| Crystal | Symmetry | System | Method | Remark | Result |
|---|---|---|---|---|---|
| zinc blende GaP | F-43m | Al_{i}, in the lowest form on its migration path | r2SCAN | not checked against measurements | relaxation volume in charge state +3 with the Fermi level at the valence band maximum 22.9 Å³; relaxation volume ΔV_rel of the +3 charge state, Fermi energy at the conduction band edge 13.7 Å³ |
| cubic In2O3 | - | Na_{In}, in its lowest form at each charge | HSE06 | not checked against measurements | relaxation volume in charge state -2 with the Fermi level at the valence band maximum 5.9 Å³; relaxation volume ΔV_rel of the -2 charge state, Fermi energy at the conduction band edge -5.9 Å³; strain derivative of the defect formation energy, dE_f/dε, for biaxial tension in the (001) plane, q = -2, E_F at the VBM -65 meV/%; strain sensitivity of the defect formation energy under [110] uniaxial tensile stress, signed minimum over orientations (q = -2, Fermi level at VBM) -26 meV/%; upper limit over orientations of the formation energy vs. tensile strain slope, uniaxial stress along [110], charge -2, Fermi energy at the valence band edge -17 meV/% |
| HfO2 | Pca2_1 | In_{i}, in the lowest form on its migration path | r2SCAN | a rival form or path lies close; not checked against measurements | relaxation volume in charge state +1 with the Fermi level at the valence band maximum 20.1 Å³; relaxation volume ΔV_rel of the +1 charge state, Fermi energy at the conduction band edge 21.9 Å³ |
| 3C-SiC | - | H_{i}, in the lowest form on its migration path | r2SCAN | not checked against measurements | relaxation volume in charge state +1 with the Fermi level at the valence band maximum 2.2 Å³; relaxation volume ΔV_rel of the +1 charge state, Fermi energy at the conduction band edge 1.7 Å³ |
| alpha-Al2O3 | R-3c | (Ge_{Al} + V_{O}) complex, in its lowest form at each charge | DD-r2SCAN | not checked against measurements | relaxation volume in charge state -1 with the Fermi level at the valence band maximum 9.2 Å³; relaxation volume ΔV_rel of the -1 charge state, Fermi energy at the conduction band edge 1.2 Å³; strain derivative of the defect formation energy, dE_f/dε, for biaxial tension in the (001) plane, q = -1, E_F at the VBM -394 meV/%; strain sensitivity of the defect formation energy under [100] uniaxial tensile stress, signed minimum over orientations (q = -1, Fermi level at VBM) -147 meV/%; upper limit over orientations of the formation energy vs. tensile strain slope, uniaxial stress along [100], charge -1, Fermi energy at the valence band edge -122 meV/% |
| beta-Si3N4 | P63/m | interstitial Fe, in the lowest form on its migration path | HSE06 | not checked against measurements | Ω_rel at q = 0 1.3 Å³ |
| monoclinic ZrO2 | P21/c | F on O's site next to interstitial H, in its lowest form at each charge | HSE06 | the pair may not be bound; not checked against measurements | relaxation volume in charge state +2 with the Fermi level at the valence band maximum 1.7 Å³; relaxation volume ΔV_rel of the +2 charge state, Fermi energy at the conduction band edge 0.6 Å³; strain derivative of the defect formation energy, dE_f/dε, for biaxial tension in the (001) plane, q = +2, E_F at the VBM -10 meV/%; ∂E_form/∂ε for [100] uniaxial loading with free lateral relaxation, tensile strain positive, charge +2, Fermi energy at the VBM 45 meV/% |
| Nb | Im-3m | Cd on Nb's site | PBEsol | this method missed its lab check | defect relaxation volume 1.7 Å³ |
| anatase TiO2 | I41/amd | Mg on Ti's site next to interstitial H, in its lowest form at each charge | r2SCAN | not checked against measurements | relaxation volume in charge state -1 with the Fermi level at the valence band maximum 4.4 Å³; relaxation volume ΔV_rel of the -1 charge state, Fermi energy at the conduction band edge 4.9 Å³; strain derivative of the defect formation energy, dE_f/dε, for biaxial tension in the (001) plane, q = -1, E_F at the VBM -151 meV/%; strain sensitivity of the defect formation energy under [100] uniaxial tensile stress, signed minimum over orientations (q = -1, Fermi level at VBM) -87 meV/%; upper limit over orientations of the formation energy vs. tensile strain slope, uniaxial stress along [100], charge -1, Fermi energy at the valence band edge -35 meV/% |
| B4 ZnO | - | V_{Zn}, in its lowest form at each charge | HSEsol | not checked against measurements | relaxation volume in charge state -1 with the Fermi level at the valence band maximum 1.8 Å³; relaxation volume ΔV_rel of the -1 charge state, Fermi energy at the conduction band edge -0.6 Å³; strain derivative of the defect formation energy, dE_f/dε, for biaxial tension in the (001) plane, q = -1, E_F at the VBM -12 meV/%; strain sensitivity of the defect formation energy under [100] uniaxial tensile stress, signed minimum over orientations (q = -1, Fermi level at VBM) -8 meV/%; upper limit over orientations of the formation energy vs. tensile strain slope, uniaxial stress along [100], charge -1, Fermi energy at the valence band edge -1 meV/% |
| Si-I | - | Zr_{i}, in its lowest form at each charge | DD-r2SCAN | the spin is unsure | Ω_rel at q = 0 13.6 Å³; dE_f/dε for biaxial strain in the (001) plane, tension positive, q = 0 -106 meV/%; strain derivative of the defect formation energy for uniaxial stress along [110] (tensile strain positive), charge state 0, minimum over defect orientations -52 meV/%; strain sensitivity of the defect formation energy under [110] uniaxial tensile stress, signed maximum over orientations (q = 0) -48 meV/% |
| theta-CuAl2 | - | Ru_{Al} | r2SCAN | not checked against measurements | defect relaxation volume -5.5 Å³; strain derivative of the formation energy under tensile biaxial strain in the (001) plane -42 meV/%; ∂E_form/∂ε for [100] uniaxial loading with free lateral relaxation, tensile strain positive -13 meV/% |